Computed values

| crystal | space group | system | theory | electronic density of states near the Fermi level (within about 0.4 eV) [states/eV per atom] |
|---|---|---|---|---|
| HfTi4Se10 | #164 | - | r²SCAN+D3(BJ) | 0.268 |
| HfSnSi4CGe5 | R3 | - | optB86b-vdW | 0.449 |
| PbCd2Te3 | C2/c | - | DFT (r2SCAN) | 0.143 |
| La3Pd4Ag4 | #71 | cell parameters taken from La3Pd4Zn4 | OFR2 | 0.464 |